Simulation summary

At the DFT (r2SCAN) level, monoclinic Cu2HfTe2S [C2/m, No. 12] shows an elastic stiffness C11 of 104 GPa, an elastic stiffness C12 of 32.7 GPa, an elastic stiffness C13 of 31.2 GPa, an elastic stiffness C22 of 115 GPa, an elastic stiffness C23 of 31.9 GPa and an elastic stiffness C33 of 65.7 GPa.
According to r²SCAN+U+rVV10, MoF4 [P1] has a volume per atom of 12 Å3/atom.
According to r²SCAN+U shifted to the HSE06 gap, Cu2NiSiO5 [C2/m] has a refractive index at 589 nm in a direction 59° from the a axis of 1.93, an index of refraction along b at a wavelength of 589 nm of 1.97 and a principal index of refraction at λ = 589 nm with vibration direction 30° from c of 1.99.
According to r²SCAN+U+rVV10, CdCl2-type CoCl2 [R-3m] has a magnetization M of 0.0 μ_B/atom.
At the DFT (r2SCAN) level, tetragonal Hf4CuAu [P4/mmm, No. 123] shows an elastic stiffness C11 of 219 GPa, an elastic stiffness C12 of 76.1 GPa, an elastic stiffness C13 of 108 GPa, an elastic stiffness C33 of 179 GPa, an elastic stiffness C44 of 76.8 GPa and an elastic stiffness C66 of 50.6 GPa.
According to DFT (r2SCAN), Ti5Ru4Zn [P4/mmm] has an elastic stiffness C11 of 392 GPa, an elastic stiffness C12 of 109 GPa, an elastic stiffness C13 of 126 GPa, an elastic stiffness C33 of 309 GPa, an elastic stiffness C44 of 96.0 GPa and an elastic stiffness C66 of 97.4 GPa.
According to DFT (r2SCAN), orthorhombic HfCoSi2 [Immm, No. 71] has a mean Bader basin volume V_Bader of Hf of 13.0 Å3, a mean Bader basin volume V_Bader of Co of 12.2 Å3 and a mean Bader basin volume V_Bader of Si of 14.8 Å3.
At the r²SCAN+rVV10 level, rhombohedral FrTlCl3 [R-3, No. 148] shows a first-neighbor distance r(Tl–Cl) of 2.60 Å and a first-neighbor distance r(Fr–Cl) of 3.75 Å.